## Co1 Fe1 Ta4 [I422, No. 97]
DFT (r2SCAN) results
theoretical band gap with spin-orbit coupling: 0.00 eV

## La1 Sb1 Se1 [P4/nmm, No. 129]
hybrid DFT (HSE06) results
theoretical band gap with spin-orbit coupling: 0.00 eV

## V2NiPt9 [P4/mmm]
DFT (r2SCAN) results
theoretical band gap with spin-orbit coupling: 0.00 eV

## Hf1 Rh1 Ru1 Sc1 [P4mm, No. 99]
DFT (r2SCAN) results
theoretical band gap with spin-orbit coupling: 0.00 eV

## Ir1 Pt6 Rh1 [P4/mmm, No. 123]
DFT (r2SCAN) results
theoretical band gap with spin-orbit coupling: 0.00 eV

## Sn1 Ta1 Te2 [P63/mmc, No. 194]
r2SCAN+rVV10 results
theoretical band gap with spin-orbit coupling: 0.00 eV

## Ag1 Pt3 Sr4 [Pmm2, No. 25]
DFT (r2SCAN) results
theoretical band gap with spin-orbit coupling: 0.00 eV

## As2 Au4 Sr3 [C2/m, No. 12]
r2SCAN+rVV10 results
theoretical band gap with spin-orbit coupling: 0.00 eV